First-principles data

Calculations on ordered Na0.5Li0.5ScO2 in R-3m with r2SCAN yield a volume of 11 Å³/atom.
Calculations on Ga impurity in strained Si(001) under Br (ε = +4%, Δμ_Br = −0.72 eV) with r2SCAN yield a surface energy of 1.01 J/m², a clearing potential of -1.12 eV, a distance to a phase boundary of 0.35 eV and a segregation energy of -0.757 eV.
With r2SCAN+rVV10, we obtain for Tl2BaF4 in I4/mmm a density of 7.23 g/cm³, an energy above competing phases of 14 meV/atom and a cohesive energy of 4.37 eV/atom.
Calculations on Mg7O6(OH)2 in P-3m1 with evGW0 from r2SCAN yield a least direct gap by evGW0 of 8.19 eV.